Calculated properties

Compound; Case; Theory; Remark; Result
rutile-type TiO₂ with 2 substitutional Al on the Ti sublattice and 1 vacancy on the O sublattice per 8-formula-unit cell; lowest arrangement found, (101) film clamped to the lattice of IrO2, space group P1; r²SCAN+rVV10; not checked against measurements; "strain energy relative to the unstrained cell 3.5 meV per formula unit; average in-plane stress (tensile positive) 0.3 GPa; imposed in-plane lattice strain via the basal cell edge (+ = tensile) -1.32 %; in-plane film strain due to the mismatch in c (positive if tensile) 7.01 %"
perovskite phase of SrTiO₃; (001) film clamped to the lattice of SrMoO3, space group Ima2; DFT-PBEsol; not checked against measurements; "strain energy relative to the unstrained cell 16.2 meV per formula unit; average in-plane stress (tensile positive) 3.1 GPa; imposed biaxial strain (positive values are tensile) 1.50 %"
rutile-type TiO₂; (001) film at +0.5% biaxial strain, space group I212121; r²SCAN+rVV10; "not checked against measurements; its symmetry isn't settled"; "strain energy relative to the unstrained cell 2.1 meV per formula unit; average in-plane stress (tensile positive) 1.9 GPa"
rutile-type TiO₂ with 2 substitutional Al on the Ti sublattice and 1 vacancy on the O sublattice per 8-formula-unit cell; lowest arrangement found, (100) film at +2% biaxial strain, space group P1; DFT-PBEsol; not checked against measurements; "strain energy relative to the unstrained cell 21.1 meV per formula unit; average in-plane stress (tensile positive) 5.5 GPa"